Simulation summary

When Co at a substitutional site in diamond cubic silicon (charge -2, spin 3/2, about Td symmetry, nucleus: Si with 1 Co at 2.31 Å and 3 Si at 2.34 to 2.35 Å, 2.31 Å from the atom with the most spin, mean of 4 alike) is calculated with PBEsol on HSE06 geometries (remark: sensitive to the k-mesh), the spin density integrated over the atom's Voronoi cell is 0.117 electrons.